First-principles data

| crystal | space group | system | functional | static dielectric constant |
|---|---|---|---|---|
| LiScZr2O6 | R3 | - | GGA-PBEsol | 24.1 |
| calcium carbide | P-1 | initial space group P-1, form 1 | GGA-PBEsol | 9.8 |